Computed values

At the HSE06-D3(BJ)//r2SCAN+rVV10 level, the reaction Hf(Me2amd)* + H(Me2amd)(g) → Hf(Me2amd)2* + H* (on O) (Me2amd = N,N'-dimethylacetamidinate) at a top Hf atom (originally bonded to 6 O) on bare m-HfO2(-111) surface (1.31 nm² supercell) (remark: not checked against measurements; a state may be metastable) shows a reaction energy of the ligand's uptake of -0.96 eV. According to HSE06-D3(BJ)//r2SCAN+rVV10, the reaction Al* + F* + Al(CH3)3(g) → Al(CH3)* + AlF(CH3)2(g) at a top Al atom (originally bonded to 6 F) on six-coordinate site of α-AlF3(01-12) (1.92 nm² supercell) (remark: not checked against measurements) has a reaction energy of the ligand's uptake of -0.04 eV. At the HSE06-D3(BJ)//r2SCAN+rVV10 level, the reaction Hf(HCOO)2* + F* + HCOOH(g) → Hf(HCOO)3* + HF(g) at the added Hf atom (originally bonded to 6 F) on HfF4(100) with one added HfF4 unit (1.52 nm² supercell) (remark: not checked against measurements) shows a reaction energy of the ligand's uptake of -0.25 eV. At the RPBE//r2SCAN+rVV10 level, the reaction La(SCH3)2* + Cl* + CH3SH(g) → La(SCH3)3* + HCl(g) at a top La atom (originally bonded to 8 Cl) on LaCl3(10-10) facet (1.96 nm² supercell) (remark: not checked against measurements) shows a reaction energy of the ligand's uptake of 0.69 eV. According to RPBE//r2SCAN+rVV10, the reaction Ga* + F* + SiBr4(g) → GaBr* + SiFBr3(g) at a top Ga atom (originally bonded to 5 F) on GaF3(01-12) at its fivefold site (2.01 nm² cell) (remark: not checked against measurements; a state may be metastable) has a reaction energy of the ligand's uptake of -0.44 eV. According to r2SCAN+rVV10, the reaction GaBr2* + F* + SiBr4(g) → GaBr3* + SiFBr3(g) at a top Ga atom (originally bonded to 3 N and 3 F) on GaN(0001) at θ(F) = 0.75 ML with respect to top-layer Ga (1.40 nm² supercell) (remark: not checked against measurements; a state may be metastable; the polar slab has an unscreened field) has a reaction energy of the ligand's uptake of -1.04 eV. According to rev-vdW-DF2//r2SCAN+rVV10, the reaction Sc(PMe3)* + PMe3(g) → Sc(PMe3)2* at a top Sc atom (originally bonded to 6 F) on hexacoordinate site on the (100) face of ScF3 (1.62 nm² supercell) (remark: not checked against measurements; a state may be metastable) has a reaction energy of the ligand's uptake of 0.17 eV. According to RPBE//r2SCAN+rVV10, the reaction Zr(OiPr)2* + F* + iPrOH(g) → Zr(OiPr)3* + HF(g) at the added Zr atom (originally bonded to 6 F) on β-ZrF4(100) with one ZrF4 adunit (1.54 nm² supercell) (remark: not checked against measurements; a state may be metastable) has a reaction energy of the ligand's uptake of 0.57 eV. According to rev-vdW-DF2//r2SCAN+rVV10, the reaction Hf(C2H5)* + F* + C2H6(g) → Hf(C2H5)2* + HF(g) at a top Hf atom (originally bonded to 6 F) on amorphous HfOF2 (1.39 nm² cell) (remark: not checked against measurements; a state may be metastable; one site of one small amorphous model) has a reaction energy of the ligand's uptake of 2.30 eV. At the r2SCAN+rVV10 level, the reaction In* + NMe3(g) → In(NMe3)* at a top In atom (originally bonded to 3 O and 3 F) on F-terminated bixbyite In2O3(111) (3.4 F nm⁻²) (1.78 nm² supercell) (remark: not checked against measurements; a state may be metastable) shows a reaction energy of the ligand's uptake of -0.86 eV. According to rev-vdW-DF2//r2SCAN+rVV10, the reaction Cu(NH2)* + Cl* + NH3(g) → Cu(NH2)2* + HCl(g) at a top Cu atom (originally bonded to 4 Cl) on CuCl2(001) facet (1.67 nm² supercell) (remark: not checked against measurements; a lower magnetic state may exist; another spin state is close in energy; its electronic state is in doubt) has a reaction energy of the ligand's uptake of 0.37 eV. According to r2SCAN+rVV10, the reaction Hf* + Cl* + Hacnac(g) → Hf(acnac)* + HCl(g) (acnac = 4-iminopent-2-en-2-olate) at a top Hf atom (originally bonded to 4 O and 3 Cl) on chlorinated monoclinic HfO2(-111), with 9.2 Cl per nm² (1.31 nm² cell) (remark: not checked against measurements; includes the strain of a crowded layer; may include a rearrangement of the surface) has a reaction energy of the ligand's uptake of -1.23 eV.